## MgO (space group Fm-3m), N on O's site next to a vacancy of O, charge 0, spin 1/2, about C2v symmetry, nucleus: Mg with 5 O at 2.02 to 2.09 Å, with the most spin, mean of 2 alike
r²SCAN on HSE06 geometries results
remark: the isotropic part lacks core polarization
isotropic HFCC of magnesium-25: -13.2 MHz
axial component b of the ²⁵Mg hyperfine tensor (A_∥ = A_iso + 2b): -1.66 MHz